Computed values

Cl on S's site in zinc-blende ZnS in F-43m was studied in r2SCAN with HSE06 band edges (remark: further charges may be stable), where its E(+1/0) - E_VBM equals 3.33 eV and its E_CBM - E(+1/0) equals 0.04 eV. Experiment gives ZnS (phase not stated) a defect level below the conduction band of 0.1 eV (for Cl, donor, Cl on S site). A neutral N vacancy in Y5TiN6 in C2/m (site 8j at 0.24 0.34 0.74, N-rich) was studied in r2SCAN, where its formation energy without structural relaxation equals 4.43 eV and its change in total magnetic moment equals 0.0 Bohr magnetons.